Simulation summary

r2SCAN+rVV10 run on F3NbO (space group Imm2, orthorhombic) finished: formation energy per atom = -3.22 eV atom⁻¹
r2SCAN+rVV10 run on KO3RbZr (space group C2/m, monoclinic) finished: formation energy per atom = -2.71 eV atom⁻¹
HSE06 run on I3InPb (space group Cmcm, orthorhombic) finished: formation energy per atom = -0.64 eV atom⁻¹
r2SCAN+rVV10 run on KLiWO4 (space group P63) finished: formation energy per atom = -2.39 eV atom⁻¹